clean Ru(0001) surface, C atom (in C6H6N; bonded to H and 2 C, and to Ru of the surface; C-C 1.43 to 1.44 Å, C-surface Ru 2.17 Å; one of 3 alike) of the adsorbed product of the step aniline → NHPh* + H* (aniline dissociates at a bond to H), adsorbed at an areal density of 0.99/nm²; PBEsol ΔSCF on r²SCAN+rVV10 geometries (remark: not checked against measurements; the product may have lower forms); core-level C 1s binding-energy shift (relative to C bonded to H and 2 C in gaseous aniline, 1.39 and 1.40 Å from its heavy neighbours, after adding the adsorbate-free surface's work function): -0.50 eV